Crystal  Symmetry  System  Theory  Result
YInO3 (100)  Pnma  outermost layer 2 O, subsurface YO  DFT (r2SCAN)  E_surf 1.39 J/m²
AgCuIn2S4 (001)  I-42m  outermost layer a half-occupied layer of AgCu, subsurface 2 S, from the bulk band edges  hybrid DFT (HSE06)  IP 5.62 eV